Simulation summary

Crystal; Space group; Case; Functional; Remark; Result
H/Si(100)-(2×1) (1 ML, one H per dimer atom); -; "O atom (in C6H15O3Si; bonded to C and Si; one of 3 alike) of the adsorbed product of the step Si-H* + Si(OEt)4 → Si-Si(OEt)3* + EtOH, coverage 0.85 per nm²"; r2SCAN on r2SCAN+rVV10 geometries; the product may have lower forms; "Bader atomic charge q(O) in the electronic ground state -1.39 e; QTAIM charge of O in the presence of the core hole, including the hole's charge -0.79 e; Bader electrons gained by the adsorbate upon core-hole creation (overestimates the charge transfer) 0.55; full span of initial-state O 1s XPS shifts within the set of like atoms (highest − lowest) 0.06 eV"
adsorbate-free Ru (0001) facet; -; "O atom (bonded to C, and to Ru of the surface; accepting an H bond from O) of intact adsorbed hexafluoroacetylacetone (enol), coverage 0.99 per nm²"; r2SCAN on r2SCAN+rVV10 geometries; -; "Bader atomic charge q(O) in the electronic ground state -1.08 e; QTAIM charge of O in the presence of the core hole, including the hole's charge -0.71 e; Bader electrons gained by the adsorbate upon core-hole creation (overestimates the charge transfer) 0.71"
bare TiN(100); -; "O atom (bonded to C, and to Ti of the surface; O-C 1.17 Å, O-surface Ti 2.50 Å) of intact adsorbed tricarbonyl(2,3-dimethylbutadiene)ruthenium, coverage 0.86 per nm²"; r2SCAN on r2SCAN+rVV10 geometries; -; "Bader atomic charge q(O) in the electronic ground state -1.24 e; QTAIM charge of O in the presence of the core hole, including the hole's charge -0.78 e; Bader electrons gained by the adsorbate upon core-hole creation (overestimates the charge transfer) 0.76"
hydroxylated m-HfO₂(1̄11) with terminal and bridging OH coverages of 2.3 and 2.3 nm⁻²; -; "O atom (bonded to C; accepting an H bond from O; one of 2 alike) of intact adsorbed Mo(CO)6, coverage 0.76 per nm²"; r2SCAN on r2SCAN+rVV10 geometries; a bond of the surface opens; "Bader atomic charge q(O) in the electronic ground state -1.19 e; QTAIM charge of O in the presence of the core hole, including the hole's charge -0.71 e; Bader electrons gained by the adsorbate upon core-hole creation (overestimates the charge transfer) 0.15"
monoclinic ZrO₂; P2₁/c; N interstitial, charge +1; DFT-r2SCAN; -; "Bader partial charge q on one oxygen atom lying 2.8 Å from the defect center -1.34 e; Bader partial charge q on one oxygen atom lying 3.0 Å from the defect center -1.36 e; Bader partial charge q on one zirconium atom lying 3.0 Å from the defect center 2.66 e; Bader partial charge q on one zirconium atom lying 3.1 Å from the defect center 2.66 e; mean Bader charge on 3 O atoms at 3.2 Å from the defect centre -1.34 e; Bader partial charge q on one zirconium atom lying 3.2 Å from the defect center 2.65 e"
bare RuAl(110); -; "O atom (in C6H15O3Si; bonded to C and Si) of reacted Si(OEt)4 (split into C6H15O3Si (on Al and Ru) and C2H5O (on Al and Ru)), coverage 1.00 per nm²"; r2SCAN on r2SCAN+rVV10 geometries; other products may be lower; Bader atomic charge q(O) in the electronic ground state -1.38 e
OH-terminated 4H-SiC(0001) (one OH per surface Si atom); -; "surface O atom (bonded to H, and to O of the adsorbate; accepting an H bond from O, donating an H bond to O; 0.9 Å above the adsorbate-free surface's top heavy atom) beside reacted atomic O (turned into HO2 (with OH from the slab, on Si)), coverage 1.02 per nm²"; r2SCAN on r2SCAN+rVV10 geometries; "an idealized termination; other products may be lower; less sure, as electrons probably drifted into a level that the hole pulls down"; QTAIM charge of O in the presence of the core hole, including the hole's charge -0.62 e
rutile GeO₂; -; O vacancy, charge 0; DFT-r2SCAN; the vacancy's electrons may be shared out unevenly; "mean Bader charge on 2 O atoms at 3.2 Å from the defect centre -1.29 e; Bader partial charge q on one oxygen atom lying 3.9 Å from the defect center -1.31 e"